Computed values

Crystal  System  Method  Remark  Co–N(ligand ring) bond length (mean) [Å]  Average Co–Ow bond distance [Å]  Total number of HBs donated to the outer solvating waters  Number of hydrogen bonds accepted from outer-sphere water molecules
aqueous [Co(C3H4N2)(H2O)5]³⁺ ion  octahedral, singlet, ligand bound by 1 ring N, protonated at ring N; ligand, in any protonation state: imidazole  B3LYP-D4/C-PCM with 12 explicit outer waters  a species may have a lower form  1.915  1.921  10  0.00